A surface Ru atom (bonded to 9 Ru, and to Si of the adsorbate; 1.2 Å below the adsorbate-free surface's top heavy atom) beside reacted SiI4 (split into ISi (on O and Ru) and 3 × I (on Ru)) on (2×2)-O/Ru(0001) (0.25 ML, hcp hollow) (adsorbate coverage of 0.99 per nm²) was studied in r²SCAN ΔSCF on r²SCAN+rVV10 geometries (remark: its lab check passed, but had no case like this; other products may be lower), where its EB(Ru 3d5/2) (EF = 0, calibrated to one experimental line) equals 279.77 eV, its Ru 3d5/2 binding energy shift relative to the substrate peak equals -0.23 eV, its initial-state part of BE(Ru 3d5/2) − BE(substrate Ru 3d5/2) equals -0.28 eV and its relaxation contribution to the Ru 3d5/2 chemical shift with respect to the substrate peak equals 0.05 eV.